DFT results

Within r²SCAN, Ba₃BiHf₂O₉ in P3̄m1 is found to have a cell volume per atom of 15.3 Å³ per atom.